Calculated properties

ωB97M(2) with measured sublimation enthalpies gives the reaction Cu(hfac)2(g) + CH3CH2OH(g) → Cu(s) + 2 Hhfac(g) + CH3CHO(g) (Hhfac: hexafluoroacetylacetone (enol), hfac: hexafluoroacetylacetonate) (remark: the same calculation in ωB97M-V missed its lab check) an enthalpy change of the reaction at 298 K of -0.01 eV.
ωB97M(2) with measured sublimation enthalpies predicts that the reaction Ir(CH2CHCH2)(CO)3(g) + 6 H2O(g) → Ir(cr) + 3 CO2(g) + 3 CO(g) + 17/2 H2(g) (remark: the same calculation in ωB97M-V missed its lab check) has an enthalpy change of the reaction at 298 K of 3.97 eV.